monoclinic hafnia, Sn_Hf–C_O complex, O site in a shell of 3 Hf, mean radius 2.08 Å, charge states +2 and +1 with net moments of 0 μB and 1 μB respectively, the +2 state being metastable
functional: HISS
remark: a lower electronic state was found; one charge is never the lowest (negative U); the host also self-traps holes; such barriers missed their lab check, and real ones can be far lower
ΔEb for hole capture, q = +1 (classical, from potential energy curves along the configuration coordinate): 0.42 eV
Marcus barrier for valence-band hole capture by the +1 charge state: 0.35 eV

gallium(III) arsenide, V_As–C_As complex, spin state with total moment 0 μB for defect charge 0 and 1 μB for defect charge -1, metastable form of the defect at charge 0
functional: HISS
remark: one charge is never the lowest (negative U); such barriers missed their lab check, and real ones can be far lower
height of the crossing point above the initial-state minimum in the configuration coordinate diagram, electron capture at q = 0: 0.01 eV
nonradiative electron capture barrier in the Marcus approximation, charge state 0 before capture: 0.00 eV
Marcus barrier for valence-band hole capture by the -1 charge state: 0.47 eV

silicon, Se_Si–Au_Si complex, total spin moment of 1 μB in the 0 charge state and 0 μB in the -1 charge state
functional: HISS
remark: such barriers missed their lab check, and real ones can be far lower
height of the crossing point above the initial-state minimum in the configuration coordinate diagram, electron capture at q = 0: 0.02 eV
nonradiative electron capture barrier in the Marcus approximation, charge state 0 before capture: 0.01 eV
Marcus barrier for valence-band hole capture by the -1 charge state: 1.72 eV

bixbyite indium(III) oxide (Ia-3), As_O defect, spin state with total moment 0 μB for defect charge +3 and 1 μB for defect charge +2, metastable form of the defect at charge +3
functional: HISS
remark: it has rearranged away from the named sites; a lower electronic state was found; one charge is never the lowest (negative U); one vibration describes it poorly; from an extrapolated curve; such barriers missed their lab check, and real ones can be far lower
height of the crossing point above the initial-state minimum in the configuration coordinate diagram, electron capture at q = +3: 0.41 eV
nonradiative electron capture barrier in the Marcus approximation, charge state +3 before capture: 0.22 eV

4H-silicon carbide, H_i–O_C complex, at a hexagonal (h) C lattice site, total spin moment 0 μB in the +3 charge state and 1 μB in the +2 charge state
functional: r2SCAN
remark: one charge is never the lowest (negative U); the pair isn't bound at some charges; one vibration describes it poorly; such barriers missed their lab check, and real ones can be far lower
ΔEb for hole capture, q = +2 (classical, from potential energy curves along the configuration coordinate): 0.01 eV
Marcus barrier for valence-band hole capture by the +2 charge state: 0.01 eV

corundum (aluminum oxide), Te_O defect, total spin moment of 0 μB in the +2 charge state and 1 μB in the +1 charge state
functional: HISS
remark: such barriers missed their lab check, and real ones can be far lower
height of the crossing point above the initial-state minimum in the configuration coordinate diagram, electron capture at q = +2: 1.89 eV
nonradiative electron capture barrier in the Marcus approximation, charge state +2 before capture: 1.44 eV
ΔEb for hole capture, q = +1 (classical, from potential energy curves along the configuration coordinate): 1.08 eV
Marcus barrier for valence-band hole capture by the +1 charge state: 0.66 eV

gallium(III) nitride, Mn_Ga–Ca_Ga complex, total spin moment of 3 μB in the 0 charge state and 4 μB in the -1 charge state
functional: HISS
remark: from an extrapolated curve; such barriers missed their lab check, and real ones can be far lower
ΔEb for hole capture, q = -1 (classical, from potential energy curves along the configuration coordinate): 0.30 eV